Formula, System, Method, d_avg(Y–N) [Å], Shortest intermolecular C···H distance [Å], Nearest H–H distance between neighbouring molecules [Å], Nearest C–C distance between neighbouring molecules [Å]
solid Y(C12H19N2)3 (C12H19N2 has SMILES CC(C)N=C(C#CC1CC1)[N-]C(C)C), "hypothetical molecular crystal built by substitution in the Ho analogue's structure, P-1, 2 f.u. in the primitive cell, crystallographic disorder replaced by an ordered arrangement", rev-vdW-DF2, 2.374, 2.67, 2.14, 3.45